First-principles data

## cubic Ca2AuAs [Fm-3m], ε_biax = +3% in the (110) plane, all other strains zero
PBE results
remark: without LO-TO splitting
highest phonon wavenumber at q = 0 (without LO–TO splitting): 180 1/cm

## Mn4N [Pm-3m]
PBEsol results
remark: doubtful
crystal density: 7.731 g/cm3
mean nearest-neighbour distance: 1.997 Å
cell length a: 3.689 Å
Mn-site bond distance averaged over the first neighbor shell: 2.354 Å
experiment: density = 6.76 g/cm³ (X-ray), a = 3.868 Å (ε, cubic perovskite type, powder, Debye-Scherrer X-ray diffraction)

## trigonal In3Al3N4P2 [P3m1]
PET-OMat-S (machine-learned potential) results
remark: doubtful: it includes the strain energy of another functional's geometry
formation energy: -0.40 eV per atom

## gallium(II) selenide (GaSe), freestanding sheet
PBE+D3(BJ) results
electron affinity (EA): 3.81 eV

## trigonal lithium indium sulfide (LiInS2) [P3m1]
PBE results
formation energy: -0.67 eV per atom

## B2 CuZn
PBE results
crystal density: 8.191 g/cm3
mean nearest-neighbour distance: 2.570 Å
cell length a: 2.968 Å
⟨d⟩ from the Cu site to its 8 NNs: 2.570 Å
experiment: density = 8.32 g/cm³ (zhanghengite, calculated from X-ray cell), a = 2.945 Å (CsCl type)

## monoclinic Co6PdNi [Pm], (001)-plane biaxial strain: -3%
EAM (force field) results
elastic strain energy: 24.50 meV/atom
average in-plane normal stress (+ tensile, − compressive): -12.09 GPa

## rhombohedral AuCu6 [R-3m], uniaxial [0001] strain of -1.5%
PBEsol results
volume per atom: 12.3 Å³/atom

## zinc-blende InP [F-43m], -2% biaxial strain in the (001) plane
LDA results
elastic strain energy: 6.106 meV/atom
average in-plane normal stress (+ tensile, − compressive): -2.003 GPa

## monoclinic NbWMo2 [P2/m]
LDA results
DOS within ~0.2 eV of EF: 0.463 states/eV per atom
average Fermi velocity: 7.541 10⁵ m/s

## rhombohedral aluminium phosphide (AlP) [R-3m], at the lattice parameters of GaP
PBEsol results
G_Hill: 39.67 GPa
E_Hill: 103.6 GPa
elastic modulus C11: 149.0 GPa
elastic modulus C12: 58.45 GPa
elastic modulus C13: 49.06 GPa

## rhombohedral Ta3WC4 [R-3m], at a pressure of 20 GPa
PBEsol results
DOS within ~0.2 eV of EF: 0.318 states/eV per atom